Computed values

* triclinic C2H6N10O2 (No. 2): optB86b-vdW (remark: doubtful) mean electron effective mass 3.22 electron masses